First-principles data

## BaPd2Ag4(100) in I4/mmm, film thickness 3.5 Å
PBEsol results
D(E) averaged from about 0.2 eV below to about 0.2 eV above E_F: 0.780 states/eV per atom

## BaMgIn3(100) in I-4m2, film thickness 7.2 Å
r2SCAN results
D(E) averaged from about 0.2 eV below to about 0.2 eV above E_F: 0.778 states/eV per atom

## Hf2AlN(11-20) in R-3m, film thickness 6.3 Å
SOGGA results
D(E) averaged from about 0.2 eV below to about 0.2 eV above E_F: 0.579 states/eV per atom

## Pt3Al2 in P63/mmc, (0001) surface, 13.0 Å film
SOGGA results
D(E) averaged from about 0.2 eV below to about 0.2 eV above E_F: 0.352 states/eV per atom

## Sc4Rh2Ga(0001) in R-3m, film thickness 21.8 Å
HISS results
D(E) averaged from about 0.2 eV below to about 0.2 eV above E_F: 0.347 states/eV per atom

## La2Au4Ag3(001) in Fmmm, film thickness 14.5 Å
r2SCAN results
remark: doubtful
D(E) averaged from about 0.2 eV below to about 0.2 eV above E_F: 0.477 states/eV per atom

## Y3RhIn2Al3(10-10) in P-62m, film thickness 18.5 Å
LDA results
remark: doubtful
D(E) averaged from about 0.2 eV below to about 0.2 eV above E_F: 0.668 states/eV per atom

## BaSrPdAl(11-20) in R3m, film thickness 8.8 Å
PBEsol results
D(E) averaged from about 0.2 eV below to about 0.2 eV above E_F: 0.892 states/eV per atom

## MgHf2C(11-20) in R3m, film thickness 8.1 Å
HISS results
D(E) averaged from about 0.2 eV below to about 0.2 eV above E_F: 0.423 states/eV per atom

## MoNi8 in I4/mmm, (100) surface, 14.9 Å film
r2SCAN results
remark: doubtful: the cells may be in different spin or electronic states, so their differences needn't come from the stated change
D(E) averaged from about 0.2 eV below to about 0.2 eV above E_F: 1.441 states/eV per atom

## AuCu3Sn4(10-10) in P-3m1, film thickness 10.8 Å
r2SCAN results
remark: doubtful
D(E) averaged from about 0.2 eV below to about 0.2 eV above E_F: 0.449 states/eV per atom

## HfAuAl(10-10) in P-62m, film thickness 11.7 Å
HSE06 results
D(E) averaged from about 0.2 eV below to about 0.2 eV above E_F: 0.477 states/eV per atom

## Ca4IrCu(001) in C2/c, film thickness 5.3 Å
HISS results
remark: doubtful
D(E) averaged from about 0.2 eV below to about 0.2 eV above E_F: 0.456 states/eV per atom

## Ni3Si4(001) in C2/m, film thickness 9.0 Å
HISS results
D(E) averaged from about 0.2 eV below to about 0.2 eV above E_F: 0.170 states/eV per atom

## NiCd3 in Pm-3m
r2SCAN results
D(E) averaged from about 0.2 eV below to about 0.2 eV above E_F: 0.411 states/eV per atom
⟨v_F⟩: 8.741 10⁵ m/s

## TaCo2Ni in I-4m2, (100) surface, 3.6 Å film
HSE06 results
D(E) averaged from about 0.2 eV below to about 0.2 eV above E_F: 0.226 states/eV per atom
spin polarization around the Fermi energy: 15.58 %
largest atomic spin magnetic moment: 1.723 Bohr magnetons